When an indium-on-antimony substitution in trigonal Sc₁₀Sn₃Sb₃ (P31m) (1 in 9) is calculated with rev-vdW-DF2 (remark: doubtful: it includes the strain energy of another functional's geometry), the substitution energy is 1.18 eV.
We ran r²SCAN on orthorhombic Ce₂Si₇ (Cmmm) and found that its volume is 17.3 Å³ per atom.
When the tetragonal Li₆S₂Se (1 0 1) surface (I4/mmm) (4.0 Å film) is calculated with r²SCAN, the electron affinity is 1.41 eV.
We ran HSE06 on the tetragonal Rh₅CoAl₄ (1 1 0) surface (P4/mmm) (8.3 Å film) and found that its work function is 4.66 eV.
When a zirconium-on-scandium substitution in orthorhombic ScFe₂CP (Cmcm) (1 in 6) is calculated with MACE-MPA-0 (machine-learned potential), the substitution energy is 0.05 eV.
When monoclinic BiSb₂GaTe₆ (Cm) is calculated with r²SCAN+D3(BJ), the volume is 33.0 Å³ per atom.
When the (11-20) surface of Cd2Hg3S2Te3 (R3m) (4.4 Å film) is calculated with HISS, the computed band gap is 2.54 eV.
When the hexagonal Ti₂Al (10-10) surface (P-62m) (4.3 Å film) is calculated with SG4, the density of states within about 0.2 eV of the Fermi level is 1.002 states/eV per atom.
We ran LDA on an antimony-on-sulfur substitution in 1T-platinum disulphide (1 in 18) (remark: doubtful) and found that its net spin moment of the cell is 0.074 μB and its largest spin moment on one atom is 0.007 μB.
When the monoclinic Na₂Cu₂ZrS₄ (0 1 0) surface (C2/m) (5.5 Å film) is calculated with HSE12s, the electron affinity is 3.04 eV.
When rhombohedral HgAlBSnO₆ (R3) is calculated with r²SCAN (remark: doubtful: the cell and its end members may not have kept one structure), the energy of mixing from HgB2SnO6 and HgAl2SnO6 in the R-3 structure is 148.1 meV/atom.
We ran r²SCAN on a slab cut parallel to the (111) plane of Cr₂Pt₆B (about 14 Å thick (on the ordered crystal's own axes), with W for the outermost Cr) and found that its magnetic moment is 0.62 μB per atom.
When trigonal Pt₇Ag₂ (P-31m) is calculated with PET-MAD-S 1.6 (machine-learned potential), the formation energy is -0.01 eV per atom.
We ran PBEsol on a neutral Eu interstitial in RbEuO2 (R-3m) (28-atom cell) and found that its largest shift of a host atom is 0.666 Å.
We ran r²SCAN-L on the tetragonal Zr₄IrGa (1 0 0) surface (I422) (13.2 Å film) and found that its work function is 3.27 eV.
We ran r²SCAN+D4 on a neutral antimony antisite on the gallium site (site 2 of 4) in monoclinic InGa₄AlSb₆ (Pm) (24-atom cell, from the pure elements) (remark: doubtful: it includes the strain energy of another functional's geometry) and found that its formation energy is 1.81 eV.
When trigonal Nb₃VGa₂C₂ (P3m1) is calculated with mBEEF, the density of states within about 0.2 eV of the Fermi level is 0.481 states/eV per atom.
When a neutral nickel vacancy (site 4 of 5) in orthorhombic Mn₃FeNi₁₂ (Cmmm) (32-atom cell) is calculated with PBEsol, the density of states within about 0.4 eV of the Fermi level is 1.057 states/eV per atom, the spin polarisation near the Fermi level is 5.29 %, the net spin moment of the cell is 37.02 μB and the largest spin moment on one atom is 3.196 μB.
When cubic Ca₃Ni₄Si₄ (I-43m) is calculated with HISS (remark: doubtful: the average over energy may be far from the value at the Fermi level itself, and can even change the other way), the density of states within about 0.4 eV of the Fermi level is 0.397 states/eV per atom.
When a neutral silver vacancy (next to 7 Ag and 6 Cu) in monoclinic Ag₅Cu₆Al (Cm) (36-atom cell, from the pure elements) is calculated with HSE06 (remark: doubtful: it includes the strain energy of another functional's geometry), the formation energy is 0.98 eV.
We ran PBEsol on a slab cut parallel to the (100) plane of LaZnGa₃ (about 9 Å thick, with Tl for the outermost Ga) (remark: doubtful) and found that its density of states within about 0.2 eV of the Fermi level is 0.387 states/eV per atom.
We ran r²SCAN on the (010) surface of LiSnBr3 (P21/m) (4.3 Å film) and found that its surface energy is 0.09 J/m².
We ran r²SCAN on orthorhombic Co₂In₃AgCu₄ (Amm2) and found that its formation energy is 0.15 eV per atom.
When a (0 1 0) slab of monoclinic KNO₂ (potassium nitrite) (P2₁/c) (9.5 Å film) is calculated with HSE06, the computed smallest direct gap is 4.327 eV.
When O substituting for S in Cs3KS2 (P-4m2) (1 in 8) is calculated with HISS, the computed widest gap near the Fermi level is 2.987 eV and the computed gap between filled and empty levels is 2.987 eV.
When orthorhombic MgRhIn₂ (Cmcm) is calculated with HSE06 (remark: doubtful: it includes the strain energy of another functional's geometry), the formation energy is -0.47 eV per atom.
We ran r²SCAN on a cadmium-on-zinc substitution in hexagonal FrZnAs (P6₃/mmc) (1 in 8) and found that its lattice constant a is 4.303 Å, its lattice constant c is 12.12 Å, its mean distance from the doped site to its 3 nearest neighbours is 2.589 Å and its change in volume per atom is 1.872 %.
We ran r²SCAN on the (001) surface of Sr2Ag (C2/m) (22.5 Å film) and found that its work function is 2.57 eV.
We ran r²SCAN+rVV10 on orthorhombic NbMoS₂Se₂ (Imm2) and found that its density of states within about 0.4 eV of the Fermi level is 0.354 states/eV per atom.
When the orthorhombic Sc₃Pt₂Al (1 0 0) surface (Immm) (5.3 Å film) is calculated with r²SCAN+SOC, the work function is 3.60 eV.
When a zinc-on-aluminum substitution in hexagonal Sc₃RhAl₃Si₂ (P-62m) (1 in 9) is calculated with MACE-MPA-0 (machine-learned potential), the substitution energy is 0.45 eV.
We ran r²SCAN on a neutral tantalum vacancy (site 1 of 3) in monoclinic Ta₆MoC₇ (C2/m) (42-atom cell, from the pure elements) and found that its formation energy is 3.40 eV.